Calculated properties

compound	symmetry	theory	energy of formation [eV/atom]
tetragonal BeCdGeO₄	I4̄	DFT-HSE06	-1.94